Simulation summary

* MgHg₂S₃ (Cmc2₁, No. 36), (100)-oriented surface, film thickness 18.4 Å: N12 electron affinity 4.45 eV
* VPt₃S₄Se₄, two-dimensional structure: BLYP (remark: doubtful) electron affinity 4.87 eV
* Hf₃S₄SeTe (Cm, No. 8), two-dimensional structure, number of layers: 1: rVV10 electron affinity 5.03 eV
* B₂PSb (R3m, No. 160), (112̄0)-oriented surface, film thickness 6.9 Å: DFT-PBEsol electron affinity 4.81 eV